Simulation summary

We ran TASK on a regular Si-Si bond with added 2 H near the interface of SiO2 on relaxed Si0.5Ge0.5(001) (0.7 Å deep in Si0.5Ge0.5, measured from interface 2) (remark: one site in one model; one charge is only metastable; the passivant doesn't stay bonded at the defect; the same calculation in HSE06 missed its lab check) and found that its thermodynamic charge-state transition energy (+2/+1) from the valence band top of Si0.5Ge0.5 is -0.65 eV and its thermodynamic charge-state transition energy (+2/0) from the valence band top of Si0.5Ge0.5 is -1.90 eV.